{"compound": "the reaction H2* → 2 H* on Mo(110) precovered with 7.1 CO per nm²", "system": "1.12 nm² cell", "method": "rev-vdW-DF2", "remark": "not checked against measurements", "reaction energy (each species adsorbed separately) [eV]": -0.85}
{"compound": "B-niobium pentoxide", "space_group": "C2/c, No. 15", "system": "Bᵢ", "method": "r2SCAN with HSE06 band edges + a polaron self-interaction correction", "remark": "a lower state may be missing; such peaks were too low in GaN", "emission peak if radiative (hole capture at charge +2) [eV]": 2.64}
{"compound": "wurtzite gallium nitride", "space_group": "P6₃mc, No. 186", "system": "Sn hopping between interstitial positions, path: the lowest for long-range travel within one plane, charge +2", "method": "r2SCAN meta-GGA", "remark": "a rival form or path lies close; not checked against measurements", "migration volume (positive if pressure raises the barrier) [Å³]": -0.4, "slope of the migration barrier with tensile biaxial strain in the (001) plane [meV/%]": -100, "slope of the migration barrier with tensile strain under uniaxial stress along [100] (minimum over orientations) [meV/%]": -75, "slope of the migration barrier with tensile strain under uniaxial stress along [100] (maximum over orientations) [meV/%]": -5}
{"compound": "gallium arsenide", "space_group": "F-43m, No. 216", "system": "carbon on the gallium site at the undissociated screw dislocation, Burgers vector 1/2⟨110⟩, line along ⟨110⟩, core structure: glide set, reconstructed with a double period, one defect per 16.0 Å of line", "method": "HSE06 on r2SCAN geometries", "remark": "the same calculation in r2SCAN missed its lab check in Si", "binding energy to the dislocation (positive if they attract, charge +1) [eV]": 1.08, "binding energy to the dislocation (positive if they attract, charge -1) [eV]": 2.06}
{"compound": "amorphous InGaZnO4 of low density (5.53 g/cm³)", "system": "Zn atom (bonded to 4 O; to 5 O without the defect; 3.79 Å from the defect) at an O vacancy holding one H (charge -1; as H on metal; the missing O was bonded to 2 In and 1 Ga; nearest metals In at 1.4 Å, In at 2.1 Å, Ga at 2.7 Å, Ga at 3.2 Å and Zn at 3.2 Å)", "method": "r2SCAN meta-GGA", "remark": "not checked against measurements; a learned potential made the glass; it may ionize in a larger cell; metals trap two of the electrons, and in HSE06 such forms are almost never as stable as charge +1; without the cell's charged background, about 0.2 eV higher per unit of positive charge; with the core hole its sign may differ", "initial-state Zn 1s binding-energy shift (relative to its element's mean in the defect-free film) [eV]": 0.25, "initial-state Zn 1s binding-energy shift (relative to the same atom without the defect) [eV]": 0.31}
{"compound": "hydroxylated (001) surface of monoclinic HfO₂ with 7.6 bridging OH groups per nm²", "system": "surface O atom (bonded to 2 Hf, and to Mo of the adsorbate; 0.9 Å below the adsorbate-free surface's top heavy atom) beside the adsorbed product of the step O-H* + MoO2Cl2 → O-MoO2Cl* + HCl, at a coverage of 0.95/nm²", "method": "r2SCAN ΔSCF on r2SCAN+rVV10 geometries", "remark": "its lab check passed, but had no case like this; the product may have lower forms", "core-level O 1s binding energy (from the vacuum level of the adsorbate-free surface, calibrated to one measured line) [eV]": 534.73, "core-level O 1s binding-energy shift (relative to the substrate's own line) [eV]": -0.57, "initial-state part of the O 1s shift (relative to the substrate's own line) [eV]": -0.54, "final-state (screening) part of the O 1s shift (relative to the substrate's own line) [eV]": -0.03}
{"compound": "gas-phase dissociative electron attachment e⁻ + MgEtCl → MgCl + C2H5⁻", "method": "CCSD(T)//ωB97X-D3(BJ)", "remark": "not checked against measurements", "thermochemical threshold energy at 0 K [eV]": 2.67}
{"compound": "amorphous Si₃N₄ film surface with NH₂ and NH site densities of 4.3 and 4.3 nm⁻², respectively", "system": "RuO4 adsorbed on a full inhibitor layer of butanoic acid (bound by nPrCOOH + NH2* → C4H7O2* + NH3; 4.3 per nm²), less one molecule per cell,, 1.16 nm² supercell", "method": "r2SCAN+rVV10", "remark": "one patch of a glass that a learned potential made; the slab has a lower form", "shortest distance from the molecule's O to an inhibitor's H [Å]": 2.32, "height of the precursor's Ru above the undisturbed layer's top heavy atom [Å]": -0.9, "net Bader charge of the adsorbed molecule [e]": -0.20}
{"compound": "O_i in the interfacial region of Si₄O₅N₂ on Si(001)", "system": "5.0 Å into the amorphous Si4O5N2 from interface 2, bonded to 1 N + 1 Si at charge 0, bonded to 2 Si at charge -2", "method": "HSE06 hybrid DFT", "remark": "one site in one model; a metastable level; not converged with the cell's size; its depth differs with its charge; this method missed its lab check", "vertical level above valence band of Si (charge -1 to -2) [eV]": 1.40, "relaxation energy after the vertical transition (charge -1 to -2) [eV]": 0.99, "mass-weighted displacement ΔQ between the charge states (-1/-2) [amu^½ Å]": 2.9}
{"compound": "S_O point defect in suspended monolayer SnO", "method": "rev-vdW-DF2", "remark": "the same atoms are lower as another defect; such values missed their lab check", "transition level above valence band (+2/+1) [eV]": -0.87, "transition level below conduction band (+2/+1) [eV]": 3.91, "transition level relative to the vacuum level (+2/+1) [eV]": -6.45}
{"compound": "isolated neutral Ru–Re diatomic system", "system": "energetically most favorable electronic state identified", "method": "scalar-relativistic r2SCAN", "energy of the next electron configuration found above the lowest (1.4 Å apart) [eV]": 0.79, "energy of the next electron configuration found above the lowest (1.5 Å apart) [eV]": 0.79, "energy of the next electron configuration found above the lowest (1.6 Å apart) [eV]": 0.68, "energy of the next electron configuration found above the lowest (1.8 Å apart) [eV]": 0.49, "energy of the next electron configuration found above the lowest (2 Å apart) [eV]": 0.19}
{"compound": "hexafluoroacetylacetone (enol) adsorbed on amorphous Si2N2O with 1.7 NH2, 3.4 OH and 3.4 NH per nm²", "system": "coverage 0.85 × 10¹⁴ cm⁻², molecular state", "method": "r2SCAN+rVV10", "remark": "one small patch, and a learned potential made the glass; the surface is metastable, as it has a lower form; at best metastable, as a reacted form is lower in r2SCAN+rVV10", "deformation energy of the surface [eV]": 2.22, "deformation energy of the adsorbate [eV]": 3.67, "interaction energy of the deformed adsorbate and surface [eV]": -6.73, "nonlocal dispersion term of the adsorption energy [eV]": -0.61}
{"compound": "adlayer of MoCp on Si-terminated Mo3Si(110)", "system": "surface cell area 1.35 nm²", "method": "rev-vdW-DF2", "work function (0.7 per nm²) [eV]": 4.20, "mean Bader charge per adsorbate (0.7 per nm²) [e]": 0.31, "work function (1.5 per nm²) [eV]": 3.92, "mean Bader charge per adsorbate (1.5 per nm²) [e]": 0.26, "work function (2.2 per nm²) [eV]": 3.79, "mean Bader charge per adsorbate (2.2 per nm²) [e]": 0.21}
{"compound": "bare RuAl(110)", "system": "surface Ru atom (bonded to 6 Al and 4 Ru, and to S of the adsorbate; 0.1 Å above the adsorbate-free surface's top heavy atom; one of 2 alike) beside reacted COS (split into CO (on Ru) and S (on Al and Ru)), coverage 1.00 per nm²", "method": "PBEsol ΔSCF on r2SCAN+rVV10 geometries", "remark": "its lab check passed, but had no case like this; its calibration, in a metal, may not carry over; other products may be lower", "core-level Ru 3d5/2 binding energy (from the Fermi level, calibrated to one measured line) [eV]": 278.98}
{"compound": "gas-phase reaction Al(CH3CH2CH2CH2)(CH3)2 → AlH(CH3)2 + CH3CH2CHCH2", "method": "r2SCAN-D4//PBE0-D3(BJ)", "remark": "the same calculation in ωB97M-V missed its lab check", "reaction enthalpy at 298 K [kJ/mol]": 120.9}
{"compound": "clean (0001) facet of Ru", "system": "tris(dimethylamino)silane adsorbed on a full inhibitor layer of (dimethylamino)trimethylsilane (bound by SiMe3(NMe2) → SiC5H14N* + ½ H2; 1.9 per nm²), 1.57 nm² supercell, gas pressure 10 Pa", "method": "transition-state theory on rev-vdW-DF2//r2SCAN+rVV10", "remark": "not checked against measurements; with estimated vibrations", "log10 of the equilibrium fractional coverage by the intact molecule, ignoring reactions (250 °C)": -10.3}